Simulation summary

MgO (magnesium oxide), complex formed by a boron substitutional on magnesium and an aluminum substitutional on magnesium (B_Mg–Al_Mg), charge +1, spin 1/2, about Cs symmetry, nucleus: O with 1 B at 1.53 Å and 5 Mg at 2.09 to 2.39 Å, 1.53 Å from the atom with the most spin, mean of 2 alike by DFT-HSE06 => oxygen-17 hyperfine interaction tensor eigenvalue closest to zero -58.1 MHz, ¹⁷O HFC principal value Aii (second largest in magnitude) -58.5 MHz, ¹⁷O HFC principal value Aii (greatest in magnitude) -77.0 MHz, core-polarization contribution to the ¹⁷O isotropic hyperfine coupling constant 2.92 MHz
GaP (F-43m) with Cd on 6.25% of the Ga sites (1.5×10²¹ cm⁻³), periodic array of neutral dopants, at the undoped r2SCAN lattice, no spin-orbit coupling by DFT-r2SCAN (remark: not checked against measurements) => doped-to-undoped band velocity ratio at the Fermi surface, corrected for supercell band folding 0.95, Fermi-surface spectral weight of the unfolded band 73 %, contribution of cadmium orbitals to the band on the Fermi surface (FS) 6.5 %, projected weight of the undoped band on the atom to be replaced, at the Fermi surface 1.8 %
monoclinic HfO2, complex formed by a lutetium substitutional on hafnium and a carbon substitutional on oxygen (Lu_Hf–C_O), charge +2, spin 1/2, on the O site with 3 Hf at a mean 2.08 Å, about C1 symmetry, nucleus: Hf with 6 O at 2.06 to 2.22 Å and 1 C at 2.30 Å, 2.3 Å from the atom with the most spin by DD-PBE0 on HSE06 geometries => Voronoi spin population of the atom 0.097 electrons
Cu (Fm-3m), ordered alloy with osmium at a site fraction x = 1/16 on the copper sublattice, neutral Cu15Os cell of space group Im-3m, uniaxial tension along [110], other stress components relaxed by DFT-r2SCAN (remark: run without spin, though a magnetic state lies lower at the highest stress) => energy relative to the unstrained structure at 10% tensile strain 26.4 meV/atom
the reaction Ni(dmap)2* → Ni(dmap)* + dmap* on Al/Ni-terminated NiAl(110) precovered with 4.9 C2H5 per nm², 1.64 nm² cell, dmap: 1-dimethylamino-2-propoxide by RPBE//rev-vdW-DF2 (remark: the layer rearranges into a higher form than its reference, and a lower one may exist; any barrier to entering the layer is left out; the saddle is mainly another motion than the bond's breaking; DFT didn't follow the whole path) => transition-state energy relative to the gas-phase reactant 2.73 eV
wurtzite ZnO (P63mc), Au on Zn's site, net spin 0 μB at charge +1 and 1 μB at charge 0 by DFT-r2SCAN => ΔQ in the one-dimensional configuration coordinate diagram (+1/0) 6.82 amu^½ Å, ΔR_max between charge states +1 and 0 0.90 Å
orthorhombic NiSi (nickel silicide) (Pnma), pair of As atoms, each substituting for Si,, MnP-type structure, 96-site supercell, pair separation 3.77 Å, lattice-site separation 3.80 Å, 2 shared host neighbors by RPBE on rescaled r2SCAN geometries (remark: not checked against measurements) => binding energy (positive for attraction) 0.005 eV
inverse spinel Zn2SnO4 (P4122), ruthenium substitutional on tin (Ru_Sn) by DFT-r2SCAN => dNN(Ru–O) at q = +2 1.89 Å, Ru displacement from the ideal lattice site, charge state +2 0.02 Å, dNN(Ru–O) at q = +1 1.93 Å, Ru displacement from the ideal lattice site, charge state +1 0.02 Å, dNN(Ru–O) at q = 0 1.98 Å, Ru displacement from the ideal lattice site, charge state 0 0.04 Å
Si(100)-(2×1), with one H on each dimer atom, etch step (*Si)2(*SiH)SiH + F2(g) → (*Si)2SiHF + *SiHF (F2 breaking the Si-Si dimer bond; biaxially strained by +2%), 1.23 nm² cell by RPBE//r2SCAN+rVV10 (remark: not checked against measurements) => energy of the product state with respect to the non-interacting reactants -7.03 eV, ΔE_rxn (separated reactants → product, best site found) -7.07 eV
AlN (aluminum nitride), antimony substitutional on nitrogen (Sb_N), charge +1, spin 1/2, about C3v symmetry, nucleus: Al with 4 N at 1.88 to 1.90 Å, 3.56 Å from the atom with the most spin, mean of 6 alike by DFT-HSE06 (remark: the isotropic part lacks core polarization) => smallest-magnitude principal value of the ²⁷Al hyperfine tensor -1.79 MHz, aluminum-27 A-tensor principal value ranked second by magnitude -2.52 MHz, largest-magnitude principal component of A(²⁷Al) -2.68 MHz
tetragonal HfSiO4 (I41/amd), nitrogen substitutional on oxygen (N_O), total spin moment of 0 μB in the +1 charge state and 1 μB in the 0 charge state by DD-r2SCAN + one-dimensional multiphonon theory with HSE06 coupling (remark: one charge is never the lowest (negative U); the same atoms are lower as another defect; the spin is unsure; a lower electronic state was found; one vibration describes it poorly; from an extrapolated curve; other routes probably dominate; such values missed their lab check badly, and real capture can be far faster) => σn(T = 300 K) for direct multiphonon capture of an electron at a defect of charge +1 2.9e-16 cm²
1L Al2SeTe2 (α-In2Se3 prototype, bottom→top Te-Al-Se-Al-Te), relaxation started from the polar configuration with the tetrahedral metal site below the octahedral one by r2SCAN+rVV10 (remark: not checked against measurements) => separation of the two outermost atomic planes 6.50 Å, z of the middle anion minus the mean metal z 0.394 Å, P_2D (out of plane, positive upward) -13.49 pC/m, electrostatic potential step ΔV (upper minus lower vacuum) -1.523 V
theta-Al2O3, magnesium substitutional on aluminum (Mg_Al), Al sublattice position coordinated by 6 O atoms, mean separation 1.93 Å, total spin magnetization 1 μB (charge state 0), 0 μB (charge state -1) by DFT-HSE06 (remark: from an extrapolated curve; such values missed their lab check) => Franck–Condon shift dFC in charge state 0, from the geometry of charge state -1 0.95 eV, electron–phonon coupling strength (Huang–Rhys factor) in charge state 0, from the geometry of charge state -1 15
aqueous-phase reaction of F⁻ with Si(SiH3)(OH)2-SiH3 (Si cluster model) that breaks the Si-Si bond, A-type (associative) path, +1 explicit H2O, 1 M etchant by PBE0-D3(BJ)/SMD//B3LYP-D4 (remark: this method missed its lab check; with so few waters the separated reactants lie too high, so the etchant seems too reactive) => Gibbs free energy of the reactant complex relative to the separated reactants at 25 °C -17.8 kJ mol⁻¹, activation free energy from the separated reactants to the first transition state (Si–F bond formation) at 25 °C 10.6 kJ mol⁻¹, ΔG of the first intermediate (adduct) vs. separated reactants at 25 °C -5.0 kJ mol⁻¹, free energy of the second transition state (Si–Si bond breaking) with respect to the isolated reactants at 25 °C 0.7 kJ mol⁻¹, G_rel of intermediate 2 after bond scission and attachment of a new group to the center (25 °C, reference: separated reactants) -11.7 kJ mol⁻¹, Gibbs energy ΔG of transition state 3 (hydrogen transfer step) with respect to infinitely separated reactants at 25 °C -8.2 kJ mol⁻¹
Ga-Zn-O in the amorphous phase (Ga:Zn at. ratio 2:1), Ga atom (with a share of the trapped electrons; neighbours O at 1.87, 1.89 and 1.91 Å; nearest metal Ga at 2.42 Å; 1.74 Å from the defect) at an O vacancy holding one H (charge -1; as H on metal; the missing O was bonded to 3 Ga; nearest metals Ga at 1.5 Å, Ga at 1.7 Å, Ga at 2.1 Å, Zn at 3.6 Å and Ga at 3.6 Å) by HSE06 ΔSCF on r2SCAN geometries (remark: not checked against measurements; a learned potential made the glass; metals trap two of the electrons; without the cell's charged background, about 0.2 eV higher per unit of positive charge) => Ga 2p core-level shift (CLS) from the mean Ga binding energy in the pristine film -0.84 eV
bare (110)-oriented molybdenum surface, C atom (bonded to H, 2 C and Ru, and to Mo of the surface) of intact adsorbed Ru(EtCp)2, adsorbate coverage of 0.89 per nm² by r2SCAN on r2SCAN+rVV10 geometries (remark: partly dissociated, with a bond stretched by over 18%) => ground-state partial charge on C from Bader analysis -0.31 e, Bader charge on C in the core-hole state, including the charge of the hole -1.10 e, adsorbate's uptake of Bader electrons in response to core ionisation (overstates the charge transfer) 0.88
gas-phase reaction CH3CH2NCH2 → CH2NCH2 + CH3 by CCSD(T)//PBE0-D3(BJ) (remark: not checked against measurements) => molar reaction enthalpy at 298 K 323.5 kJ mol⁻¹
cubic diamond (C), complex formed by a lattice vacancy and a substitutional tin dopant (V_C–Sn_C), charge -1, spin 1/2, about C2h symmetry, nucleus: Sn with 6 C at 2.08 to 2.09 Å, part of the defect, 2.09 Å from the atom with the most spin by DFT-HSE06 (remark: the isotropic part lacks core polarization) => A(¹¹⁹Sn) principal value (smallest in magnitude) 961 MHz, intermediate-magnitude principal value of the ¹¹⁹Sn hyperfine tensor 1011 MHz, principal ¹¹⁹Sn hyperfine coupling constant of largest magnitude 1015 MHz
TaN(100) (cubic, clean, distorted), Cl atom (bonded to Si, and to Ta of the surface; Cl-Si 2.28 Å, Cl-surface Ta 2.62 Å; one of 2 alike) of intact adsorbed Si2Cl6, adsorbate coverage of 0.65 per nm² by PBEsol ΔSCF on r2SCAN+rVV10 geometries (remark: its lab check passed, but had no case like this; the thin slab distorts; the surface is metastable, as it has a lower form; partly dissociated, with a bond stretched by over 18%; the slab is probably too thin, so it may be 0.4 eV off) => Cl 2p3/2 binding energy (referenced to the Fermi level, calibrated to one measured line) 199.85 eV
gas-phase dissociation ScEt2(OH) → ScEt2 + OH by B2GP-PLYP-D3(BJ)//ωB97X-D3(BJ) (remark: not checked against measurements) => 0 K bond dissociation energy 5.73 eV
In-Zn-O in the amorphous phase (In:Zn at. ratio 5:1), In atom (with a share of the trapped electrons; neighbours O at 2.10, 2.17 and 2.21 Å; nearest metal In at 2.82 Å; 3.06 Å from the defect) at interstitial H (charge -1; as a hydroxyl; nearest metals In at 2.6 Å, In at 2.8 Å, In at 2.8 Å, In at 2.8 Å and In at 2.8 Å) by DFT-r2SCAN (remark: such values missed their lab check, which had only other elements; a learned potential made the glass; it may ionize in a larger cell; metals trap two of the electrons, and in HSE06 such forms are almost never as stable as charge +1; includes a lasting rearrangement of the glass; the sign means little, as η is near 1) => ¹¹⁵In quadrupolar coupling constant C_Q 385 MHz, EFG tensor asymmetry 0.94
amorphous In-Zn oxide (In:Zn = 1:5), O atom (bonded to 4 Zn; 3.23 Å from the defect) at an O vacancy holding one H (charge -1; as H on metal; the missing O was bonded to 1 In and 3 Zn; nearest metals Zn at 1.9 Å, Zn at 2.0 Å, Zn at 2.1 Å, In at 2.6 Å and Zn at 3.1 Å) by HSE06 on r2SCAN geometries (remark: such values missed their lab check; a learned potential made the glass; metals trap two of the electrons, and in HSE06 such forms are almost never as stable as charge +1) => oxygen-17 quadrupolar coupling C_Q 3.11 MHz
single W adatom on Ru(0001) with Mg in a quarter of its top layer by transition-state theory on r2SCAN+rVV10 with PBEsol's prefactor (remark: not checked against measurements; the slab's magnetism may be an artefact; the added element's arrangement is assumed) => single-path hopping rate in the most favorable direction at 25 °C 4.7e-32 s⁻¹, single-path hopping rate in the most favorable direction at 100 °C 3e-23 s⁻¹, single-path hopping rate in the most favorable direction at 250 °C 3.4e-13 s⁻¹, single-path hopping rate in the most favorable direction at 400 °C 1.3e-07 s⁻¹
Ni3Si (Pm-3m), Ta migration by the vacancy mechanism, on Ni's site, paired with a vacancy of Ni by DFT-r2SCAN => Bader charge on Ta at the saddle point 1.26 e, magnetic moment of Ta at the transition state 0 μ_B, transition-state relaxation volume 8.1 Å3, closest Ta-Ni contact in the saddle-point configuration 2.46 Å, closest Ta-Si contact in the saddle-point configuration 2.58 Å
monoclinic YAl3N4 (yttrium aluminum nitride) (Cm), beryllium substitutional on aluminum (Be_Al), ordered compound, not a random alloy, Wyckoff site 2a, 4 × N at d_avg = 1.92 Å by DFT-r2SCAN (remark: the spin is unsure; this charge state isn't settled) => Be site-projected magnetic moment inside the PAW augmentation sphere, defect charge +2 -0.01 μ_B, Be site-projected magnetic moment inside the PAW augmentation sphere, defect charge 0 -0.01 μ_B
near-interfacial As-centered dangling bond in Al2O3-on-In0.5Ga0.5As(110) (back-bond atoms: 2 Ga, 1 In), 1.0 Å into the In0.5Ga0.5As from interface 1, the upper (110) face of In0.5Ga0.5As against Al2O3, total charge 0, reaction: As• + H2O → As-OH + H by RPBE (remark: one path at one site in one model; the released atom ends up bonded, not free; an end point may not be fully relaxed; the path dips below its start; not checked against measurements) => energy of reaction (final minus initial state) 0.94 eV
cubic OsSi (osmium silicide) (Pm-3m), suspended 0.94 nm diameter [100]-oriented nanowire, 16 atoms per unit cell, composition Os8Si8 by RPBE on rescaled r2SCAN geometries (remark: not checked against measurements) => E − E_bulk per atom at 0 K 0.719 eV atom⁻¹, effective surface energy γ_eff at 0 K (excess energy per nominal area) 2.08 J/m²
β-Si3N4(0001) with F and NH coverages of 6.0 and 6.0 nm⁻², etch step (*N)2SiF2 + CF4(g) → (*N)SiF3 + *N(CF3) (CF4 breaking the Si-N back bond; once the site has reacted with 1 HF; the site also has a dative bond to *NH2), 1.50 nm² surface cell by r2SCAN+rVV10 (remark: charges from the smooth valence density) => QTAIM charge of the reacting Si atom in the transition state 3.22 e, QTAIM charge of the reacting N atom in the transition state -2.06 e, QTAIM charge of the reacting C atom in the transition state 2.37 e, QTAIM charge of the reacting F atom in the transition state -0.77 e
GaN(10-10), bare before modification, with each of 1.0 N per nm² replaced by 3 F, removal of one surface atom as GaF3(g), 0.99 nm² surface cell by RPBE//r2SCAN+rVV10 (remark: not checked against measurements; an upper bound) => lowest-energy removal cost among the sites examined, any ligands taken off the surface 4.74 eV
hexagonal WC (tungsten carbide) (P-6m2), WC-type crystal, 1D strain normal to (0001), transverse cell dimensions held constant by RPBE (remark: not checked against measurements; in r2SCAN an instability sets in before the peak) => theoretical strength σth without Poisson contraction (uniaxial strain, first Cauchy stress peak) 100.7 GPa, ε_eng at peak tensile stress 27 %
an N vacancy near the interface of Al2O3 on Al0.25Ga0.75N(0001), 3.5 Å into the Al0.25Ga0.75N from interface 2, the N face, (000-1), of Al0.25Ga0.75N against Al2O3, at a site bonded to 4 Ga by DFT-HSE06 (remark: one site in one model) => net spin magnetic moment in charge state +3 0.00 μ_B, nearest Ga–Ga spacing across the vacancy for q = +3 3.61 Å
the transition state of the gas-phase protolysis MoCp2Cl2 + N2H4 → Mo(NH2NH)Cp2Cl + HCl, singlet path, step 1 of 2 by ωB97X-D3(BJ) => d(Mo–Cl) for the bond broken by the reaction 3.04 Å, Mayer bond order of the reaction's scissile Mo–Cl bond 0.46, d(H–N) for the bond broken by the reaction 1.01 Å, Mayer bond order of the reaction's scissile H–N bond 0.96, d(Mo–N) for the bond formed by the reaction 2.95 Å, Mayer bond order for the molybdenum–nitrogen bond established in the course of the reaction 0.20